DFT results

monoclinic hafnium oxide, Sr(Hf)–Nb(Hf), charge 0, spin 1/2, about C1 symmetry, nucleus: Nb with 7 O at 1.83 to 2.27 Å, part of the defect, 3.87 Å from the atom with the most spin
functional: r2SCAN on HSE06 geometries
remark: not checked against measurements; this charge is never the stable one
eQV_zz/h of the ⁹³Nb nucleus: 83.9 MHz